First-principles data

SOGGA gives the YbNiGa(001) surface in #62 (film thickness 3.7 Å) a work function of 2.69 eV.